Q: What does ωB97M-V/SMD//B3LYP-D4 give for the intermediate (INT) along the aqueous-phase pathway for Si–O bond breaking by F⁻ in the Si(OH)2F-OSiH3 cluster model of SiO2 (4 further explicit waters, etchant at 1 mol/L, associative path; at this point: adduct)?
A: The Si-O Wiberg bond order (bond to the leaving group) is 0.67, the intrinsic atomic orbital charge on the central Si is 1.95 e and the intrinsic atomic orbital charge on the leaving O is -1.03 e.

Q: What does r2SCAN with HSE06 band edges give for Br at the O position in PZT 50/50 (Pb2ZrTiO6) [R3m, rhombohedral] (Wyckoff position 9b, coordinated by 1 Ti and 1 Zr at 2.05 Å on average, elemental reservoirs) (remark: not converged with the cell's size; not checked against measurements)?
A: The formation energy with Fermi level in mid gap is 3.63 eV and the most stable charge with Fermi level in mid gap is 1 e.

Q: What does r2SCAN+rVV10//rev-vdW-DF2 give for the reaction CH2C(CH)O* → CH2C(C)O* + H* on Al/Ru-terminated RuAl(110) (remark: the same calculation in rev-vdW-DF2 missed its lab check; the slab's lower magnetic state isn't used)?
A: The activation barrier from the adsorbed reactant is 0.76 eV.

Task: estimate the ωB97X-D3(BJ) result for the gas-phase abstraction Rh(EtCp)(cod) + H → Rh(cyclo[CH2CH2CHCHCH2CHCHCH])(EtCp) + H2 (cod: 1,5-cyclooctadiene).
Answer: H-H distance (new bond in the second product) 0.76 Å and H-H Mayer bond order (new bond in the second product) 1.00